Computed values

At the rev-vdW-DF2 level, the O adatom on Pd(111) (adsorbate density 10.1 O nm⁻² (6/cell), lowest-energy position of the weakest-bound atom, remaining adsorbates on the surface) shows a largest displacement of a host atom (in the cell, from all its O atoms together) of 0.08 Å and a strain energy of the host lattice (in the cell, from all its O atoms together) of 0.17 eV.